Task: estimate the N12 result for ScTi2InC [P4/mmm].
Answer: density of states within about 0.2 eV of the Fermi level 0.666 states/eV per atom

Task: estimate the GGA-PBEsol result for HfTiMnRu [P4mm].
Answer: density of states within about 0.2 eV of the Fermi level 0.639 states/eV per atom, mean Fermi velocity 4.199 10⁵ m/s, spin polarisation near the Fermi level -44.20 %, shear modulus (Hill average) 87.13 GPa, Young's modulus (Hill average) 227.9 GPa and elastic constant C11 360.1 GPa

Q: What does r2SCAN+D3(BJ) give for BSb [R-3m]?
A: The density of states within about 0.2 eV of the Fermi level is 0.038 states/eV per atom.

Task: estimate the SCAN result for SrNiCu2 [R3m].
Answer: density of states within about 0.2 eV of the Fermi level 0.453 states/eV per atom and mean Fermi velocity 5.536 10⁵ m/s

Q: What does vdW-DF2 give for Ti3N [R-3c]?
A: The density of states within about 0.2 eV of the Fermi level is 0.917 states/eV per atom.

Task: estimate the HSE result for fcc Ir [Fm-3m] (-0.8% uniaxial strain parallel to [110]).
Answer: density of states within about 0.2 eV of the Fermi level 0.717 states/eV per atom and mean Fermi velocity 9.596 10⁵ m/s

Task: estimate the GGA-PBEsol result for In3P2 [R-3m].
Answer: density of states within about 0.2 eV of the Fermi level 0.258 states/eV per atom

Task: estimate the r²SCAN result for MoPt4 [I4/m] (+1% biaxial strain parallel to (001)).
Answer: density of states within about 0.2 eV of the Fermi level 0.874 states/eV per atom, energy relative to the unstrained cell 3.416 meV/atom and mean in-plane stress, positive in tension 3.532 GPa